compound & system & method & remark & energy of N in the substitutional position above its ground-state configuration there [eV] & energy of interstitial N above the most favourable N configuration there [eV] \\
\hline
N interface diffusion at the Cu(111) ∥ TaN(0001) CSL interface (WC-type TaN, Ta termination) & 4:3 coincidence cell, rotation angle 30°, TaN strained by -0.6% and -0.6% & RPBE & the same calculation in r2SCAN missed its lab check; an idealized interface & 0.37 & 0.00 \\
N diffusion along the Σ7 (321)[-111] symmetric tilt grain boundary in bcc Mo & - & PBEsol & the same calculation in r2SCAN missed its lab check & 1.28 & 0.00 \\